First-principles data

Q: What does r2SCAN give for YbB$_6$ (space group Pm$\bar{3}$m)?
A: The E$_{form}$ is -0.49 eV atom⁻¹.

Task: estimate the r2SCAN+U result for MnTaO$_3$F (space group Cc).
Answer: E$_{form}$ -2.96 eV atom⁻¹

Q: What does r2SCAN give for KWSbO$_6$ (space group Cmc2$_1$)?
A: The E$_{form}$ is -2.00 eV atom⁻¹.

Task: estimate the r2SCAN+U result for K$_2$Al$_2$V$_2$O$_9$ (space group P$\bar{3}$m1).
Answer: E$_{form}$ -2.67 eV atom⁻¹

Q: What does r2SCAN give for RbCoH3 (space group Pm-3m)?
A: The E$_{form}$ is 0.12 eV atom⁻¹.

Q: What does r2SCAN+rVV10 give for Pb$_2$P$_2$Se$_6$ (space group R$\bar{3}$)?
A: The E$_{form}$ is -0.37 eV atom⁻¹.

Q: What does r2SCAN give for CsBiW$_2$O$_8$ (space group P$\bar{3}$)?
A: The E$_{form}$ is -2.13 eV atom⁻¹.

Q: What does r2SCAN give for FeCoP$_3$Se (space group P$\bar{1}$)?
A: The E$_{form}$ is -0.43 eV atom⁻¹.

Task: estimate the PBE result for NbCuAl (space group Cmcm).
Answer: E$_{form}$ -0.32 eV atom⁻¹

Q: What does r2SCAN+rVV10 give for BiSnI$_2$ (space group R$\bar{3}$m)?
A: The E$_{form}$ is -0.36 eV atom⁻¹.

Task: estimate the r2SCAN result for Cs$_3$CuBr$_2$F$_3$ (space group P$\bar{1}$).
Answer: E$_{form}$ -2.17 eV atom⁻¹

Task: estimate the r2SCAN+rVV10 result for In$_4$SnTeS$_4$ (space group R3m).
Answer: E$_{form}$ -0.57 eV atom⁻¹

Task: estimate the r2SCAN result for KTlI$_2$ (space group I4/mmm).
Answer: E$_{form}$ -1.20 eV atom⁻¹

Task: estimate the r2SCAN result for BaSeS2 (space group P-421m).
Answer: E$_{form}$ -1.27 eV atom⁻¹

Task: estimate the r2SCAN result for LuYZr$_2$N$_4$ (space group P4/mmm).
Answer: E$_{form}$ -1.96 eV atom⁻¹

Q: What does r2SCAN+U+rVV10 give for RbCrF$_3$ (space group P3$_1$21)?
A: The E$_{form}$ is -2.88 eV atom⁻¹.

Task: estimate the r2SCAN+U result for CsNi$_2$OF$_5$ (space group I$\bar{4}$m2).
Answer: E$_{form}$ -2.05 eV atom⁻¹

Task: estimate the PBE result for Tm$_3$S$_4$ (space group Pm$\bar{3}$m).
Answer: E$_{form}$ -1.98 eV atom⁻¹

Q: What does r2SCAN give for TlBiHf2O6 (space group R3)?
A: The E$_{form}$ is -2.64 eV atom⁻¹.

Q: What does r2SCAN+rVV10 give for tetragonal Nd$_2$MoO$_6$ (space group I4$_1$/acd)?
A: The E$_{form}$ is -3.17 eV atom⁻¹.

Task: estimate the PBE result for CsTe (space group Pm$\bar{3}$m).
Answer: E$_{form}$ -0.56 eV atom⁻¹

Task: estimate the r2SCAN+rVV10 result for Cs$_3$LuCl$_6$ (space group P2$_1$/c).
Answer: E$_{form}$ -2.51 eV atom⁻¹

Task: estimate the r2SCAN+rVV10 result for EuInBS$_4$ (space group P$\bar{4}$2c).
Answer: E$_{form}$ -1.12 eV atom⁻¹

Q: What does r2SCAN give for Y$_5$Pd$_4$ (space group Cmcm)?
A: The E$_{form}$ is -0.78 eV atom⁻¹.